Within r2SCAN+rVV10, CrS<sub>6</sub>F<sub>2</sub> (space group #12) is found to have a hole effective mass along a of 0.73 m_e and a hole effective mass along the b axis of 5.7 m_e.
Within r²SCAN, Li<sub>5</sub>SbS<sub>4</sub>Cl<sub>2</sub> (space group #38) is found to have a hole effective mass along the b axis of 1.6 m_e, a hole mass parallel to the c-axis of 3.7 m_e and a hole effective mass along a of 6.6 m_e.
PbEr2S4 (space group Pnma) was studied in r²SCAN, where its hole effective mass along the b axis equals 1.4 m_e, its hole mass parallel to the c-axis equals 1.7 m_e and its hole effective mass along a equals 2.7 m_e.
CsAgTc2O8 (space group C2/m) was studied in r²SCAN, where its hole effective mass along the b axis equals 2.4 m_e and its m<sub>h</sub>* at 19° from [101] equals 45 m_e.
Within r2SCAN+U, Ba2LaMoO6 (space group C2/m) is found to have a hole effective mass along the b axis of 4.9 m_e, an effective mass of holes along c* of 5.2 m_e and a hole effective mass along a of 30 m_e.
Within r²SCAN, ZnGeN<sub>2</sub> (space group #14) is found to have a [10−1] hole mass of 1.1 m_e, a hole effective mass along the b axis of 2.0 m_e and a [101] hole mass of 3.0 m_e.
Within r²SCAN, Rb<sub>2</sub>Al<sub>2</sub>O<sub>9</sub>P<sub>2</sub> (space group #2) is found to have a m<sub>h</sub>* at 8° from [1−10] of 6.8 m_e, a m<sub>h</sub>* at 23° from [11−1] of 8.8 m_e and a hole effective mass m<sub>h</sub>* at 19° from the (001) normal of 23 m_e.
Within r2SCAN+U, Fe<sub>2</sub>Sr<sub>3</sub>O<sub>4</sub>Cl<sub>2</sub> (space group #139) is found to have a hole effective mass in the ab plane of 1.0 m_e.
VCa<sub>2</sub>SrF<sub>8</sub> (space group #10) was studied in r2SCAN+U, where its hole effective mass along a equals 2.3 m_e.
Within r2SCAN+rVV10, C<sub>8</sub>H<sub>16</sub>CdCl<sub>4</sub>N<sub>6</sub> (space group #2) is found to have a m<sub>h</sub>* at 2° from [01−1] of 7.9 m_e.
BiMnSe2Br (space group C2/m) was studied in r2SCAN+rVV10, where its hole effective mass along a equals 0.48 m_e, its hole effective mass along the b axis equals 0.57 m_e and its hole mass parallel to the c-axis equals 4.4 m_e.
Within r²SCAN, Cu<sub>2</sub>YGdO<sub>2</sub>Se<sub>2</sub> (space group #99) is found to have a hole effective mass in the ab plane of 0.64 m_e and a hole mass parallel to the c-axis of 3.1 m_e.
Within r2SCAN+rVV10, CuAcCl<sub>4</sub> (space group #88) is found to have a hole effective mass in the ab plane of 9.7 m_e and a hole mass parallel to the c-axis of 9.8 m_e.
TlV<sub>3</sub>O<sub>12</sub>Se<sub>2</sub> (space group #173) was studied in r2SCAN+rVV10, where its hole effective mass in the ab plane equals 2.6 m_e.
Within r2SCAN+U+rVV10, CoRb<sub>2</sub>Cl<sub>4</sub> (space group #62) is found to have a hole effective mass along the b axis of 5.0 m_e, a hole effective mass along a of 12 m_e and a hole mass parallel to the c-axis of 34 m_e.
Within r²SCAN, CeSF (space group P4/nmm) is found to have a hole effective mass in the ab plane of 2.0 m_e.
Within r²SCAN, CaMnPa2O8 (space group Cmmm) is found to have a hole effective mass along a of 0.52 m_e, a hole mass parallel to the c-axis of 3.9 m_e and a hole effective mass along the b axis of 28 m_e.
Within r2SCAN+rVV10, C<sub>18</sub>H<sub>28</sub>N<sub>2</sub>Si<sub>2</sub> (space group #2) is found to have an effective hole mass along a direction 2 degrees from the crystallographic b axis of 1.4 m_e and a hole effective mass m<sub>h</sub>* at 18° from the (001) normal of 39 m_e.
Within r2SCAN+rVV10, Rb<sub>2</sub>GeSe<sub>3</sub> (space group #12) is found to have a hole effective mass along the b axis of 1.2 m_e, a hole effective mass m<sub>h</sub>* at 2° from the (001) normal of 2.0 m_e and an effective mass of holes at 2° to the a-axis of 4.7 m_e.
Rb4TlLa3O8 (space group R-3m) was studied in r²SCAN, where its hole effective mass in the ab plane equals 2.2 m_e and its hole mass parallel to the c-axis equals 3.7 m_e.
Within r2SCAN+rVV10, ZnN<sub>3</sub>H<sub>8</sub>Br (space group #14) is found to have a hole effective mass along the b axis of 5.0 m_e and a hole mass parallel to the c-axis of 7.9 m_e.
Within r2SCAN+rVV10, Hg<sub>7</sub>Ag<sub>2</sub>P<sub>8</sub>I<sub>6</sub> (space group #12) is found to have a hole effective mass m<sub>h</sub>* at 6° from the (001) normal of 0.36 m_e, a hole effective mass along the b axis of 1.0 m_e and an effective mass of holes at 6° to the a-axis of 2.1 m_e.
Within r2SCAN+rVV10, C6H5AlO6P2 (space group P21/c) is found to have an effective mass of holes at 13° to the a-axis of 4.5 m_e, a hole effective mass m<sub>h</sub>* at 13° from the (001) normal of 9.2 m_e and a hole effective mass along the b axis of 27 m_e.
NiCdPbF<sub>6</sub> (space group #163) was studied in r2SCAN+U, where its hole effective mass in the ab plane equals 5.4 m_e and its hole mass parallel to the c-axis equals 2.8 m_e.